DFT results

tungstenite (tungsten disulphide) [P63/mmc], H_{i}–Ta_{W} center, 2H polytype, at the measured lattice, charge 0, atom: Ta with 1 H at 1.91 Å and 6 S at 2.42 to 2.47 Å, part of the defect by HSE06 ΔSCF on r²SCAN geometries (remark: such values missed their lab check, which had only other elements; the frozen core may make Ta's shifts 10 to 20% too large) -> ΔE_B(Ta 4f) relative to Ta_W (q = -1) 0.82 eV
ordered Hf0.5Zr0.5O2 [Pc], Y_{Hf}–Ta_{Hf} center, polar orthorhombic phase, Hf and Zr in alternate (001) planes, charge 0, atom: Ta with 7 O at 1.89 to 2.22 Å, part of the defect by PBEsol ΔSCF on r²SCAN geometries (remark: such values missed their lab check, which had only other elements; the frozen core may make Ta's shifts 10 to 20% too large) -> ΔE_B(Ta 4f) relative to Ta_Hf (q = +1) -0.20 eV